With harmonic transition-state theory on RPBE//rev-vdW-DF2, we obtain for the elementary step W(CH$_3$)$_6$* → W(CH$_3$)$_5$* + CH$_3$* on the Si-terminated tetragonal WSi$_2$(112) slab bearing 14.5 additional Si adatoms per nm² (1.24 nm² surface supercell) (remark: an adsorbed state may be short-lived; the search may have missed a lower arrangement of the layer; may be too fast, as any rise to the separated fragments isn't counted; the reactant is unbound in this method, so this means little) a log10(k$_1$/s⁻¹), forward step, T = 200 °C of 13.0, a log10(k$_1$/s⁻¹), forward step, T = 300 °C of 13.1 and a log10(k$_1$/s⁻¹), forward step, T = 400 °C of 13.1. Calculations on the reaction Ni(acac)2* → Ni(CH3C(O)CHC(CH2)O)(acac)* + H* on Al-terminated NiAl(100) (acac: acetylacetonate) with harmonic transition-state theory on RPBE//rev-vdW-DF2 yield a log10(k$_1$/s⁻¹), forward step, T = 200 °C of 4.6, a log10(k$_1$/s⁻¹), forward step, T = 300 °C of 6.0, a log10(k$_1$/s⁻¹), forward step, T = 400 °C of 7.0, a log10 of the reverse rate coefficient in s⁻¹ per surface site at 300 °C, for unit coverages of the reacting species of 0.8 and a log10 of the reactive sticking coefficient at 300 °C of 0.0. Calculations on *Al(CH$_3$)$_2$F → *Al(CH$_3$)F + *CH$_3$ on the Al-terminated (10$\bar{1}$1) facet of Ni$_2$Al$_3$ with harmonic transition-state theory on RPBE//rev-vdW-DF2 yield a log10(k$_1$/s⁻¹), forward step, T = 200 °C of 8.1, a log10(k$_1$/s⁻¹), forward step, T = 300 °C of 8.8, a log10(k$_1$/s⁻¹), forward step, T = 400 °C of 9.3, a log10 of the reverse rate coefficient in s⁻¹ per surface site at 300 °C, for unit coverages of the reacting species of 6.7 and a log10 of the reactive sticking coefficient at 300 °C of 0.0. Calculations on the reaction SiHCl3* → SiCl3* + H* on Si-terminated CoSi2(111) precovered with 2.7 Me-amd per nm² (1.49 nm² cell, Me-amd: N,N'-dimethylacetamidinate) with harmonic transition-state theory on r²SCAN+rVV10//rev-vdW-DF2 (remark: the same calculation in rev-vdW-DF2 missed its lab check on clean surfaces' barriers; the layer has a lower arrangement that the search missed; the barrier may be too low, as DFT didn't follow the whole path; may be too fast, as any rise to the separated fragments isn't counted) yield a log10(k$_1$/s⁻¹), forward step, T = 200 °C of 8.1, a log10(k$_1$/s⁻¹), forward step, T = 300 °C of 9.0, a log10(k$_1$/s⁻¹), forward step, T = 400 °C of 9.6 and a log₁₀ of the reaction probability per gas-surface collision at 300 °C, without blocking by the layer of -3.6. With harmonic transition-state theory on rev-vdW-DF2, we obtain for H transfer from adsorbed CH$_3$OH to adsorbed acac, giving Hacac* + CH$_3$O*, on Rh(100) (Hacac: acetylacetone (enol), acac: acetylacetonate) (remark: this method missed its lab check on barriers; close to its periodic image, so may depend on the cell's size; a lower minimum lies just before the saddle) a log10(k$_f$/s⁻¹) at 200 °C, per site at unit coverages of 11.7, a log10(k$_f$/s⁻¹) at 300 °C, per site at unit coverages of 11.6 and a log10(k$_f$/s⁻¹) at 400 °C, per site at unit coverages of 11.4. With harmonic transition-state theory on RPBE//rev-vdW-DF2, we obtain for the reaction SiH3Cl* → SiH2Cl* + H* on Si-terminated tetragonal MoSi2(112) precovered with 6.5 Br per nm² (1.24 nm² cell) (remark: the surface itself rearranges; the layer has a lower arrangement that the search missed; the barrier may be too high, as the path starts above the reactants' lowest state; the layer rearranges into a higher form than its reference, and a lower one may exist; the reactant is unbound in this method, so this means little) a log10(k$_1$/s⁻¹), forward step, T = 200 °C of -5.9, a log10(k$_1$/s⁻¹), forward step, T = 300 °C of -2.9 and a log10(k$_1$/s⁻¹), forward step, T = 400 °C of -0.7. With harmonic transition-state theory on optB88-vdW//rev-vdW-DF2, we obtain for the reaction Ir(CH2CH)(acac)* → Ir(acac)* + CH2CH* on Ir(100) (acac: acetylacetonate) (remark: the same calculation in rev-vdW-DF2 missed its lab check on barriers) a log10(k$_1$/s⁻¹), forward step, T = 200 °C of 7.3, a log10(k$_1$/s⁻¹), forward step, T = 300 °C of 8.6, a log10(k$_1$/s⁻¹), forward step, T = 400 °C of 9.4 and a log10 of the reverse rate coefficient in s⁻¹ per surface site at 300 °C, for unit coverages of the reacting species of 5.8. With harmonic transition-state theory on RPBE//rev-vdW-DF2, we obtain for SiH$_3$Cl(ads) → SiH$_3$(ads) + Cl(ads) on NiSi$_2$(111) (Si termination, Ni precoverage 15.6 nm⁻²) (1.15 nm² surface supercell) a log10(k$_1$/s⁻¹), forward step, T = 200 °C of 9.0, a log10(k$_1$/s⁻¹), forward step, T = 300 °C of 9.7, a log10(k$_1$/s⁻¹), forward step, T = 400 °C of 10.1, a log10 of the reverse rate coefficient in s⁻¹ per surface site at 300 °C, for unit coverages of the reacting species of 8.2 and a log10 of the reactive sticking coefficient at 300 °C of -0.1.